Simulation summary

Q: What does r2SCAN+rVV10 give for a proton bound to O at the 180° domain wall on (010) in polar orthorhombic (Pca21) Hf0.5Zr0.5O2 (with the tetragonal pattern kept and the polar layers in register, cations ordered in planes that alternate along c, charge +1, defect at (0.25, 0.75, 0.25) of the non-polar parent's cell, 3-fold O site, one defect per 53 Å² of wall) (remark: the proton changes its anion as the wall passes)?
A: The shortest bond of H (at its best place at the wall) is 0.97 Å, the Bader charge of H (at its best place at the wall) is 0.57 e, the shortest bond of H (in its preferred domain) is 0.97 Å and the Bader charge of H (in its preferred domain) is 0.57 e.

Task: estimate the r2SCAN+rVV10 result for a proton bonded to O at the 180° domain wall on (110) in polar orthorhombic (Pca2₁) HfO₂ (with the tetragonal pattern reversed and the polar layers in register, charge +1, defect at (0.25, 0.75, 0.25) of the non-polar parent's cell, 3-fold O site, one defect per 73 Å² of wall).
Answer: shortest bond of H (at its best place at the wall) 0.98 Å, Bader charge of H (at its best place at the wall) 0.59 e, shortest bond of H (in its preferred domain) 0.97 Å and Bader charge of H (in its preferred domain) 0.57 e

Q: What does r2SCAN+rVV10 give for anatase TiO2 with 4 interstitial H and 1 Ti vacancy in 8 formula units (lowest arrangement found, stress-free, space group P1) (remark: not checked against measurements)?
A: The shortest bond of H is 0.980 Å and the effective coordination number of H is 1.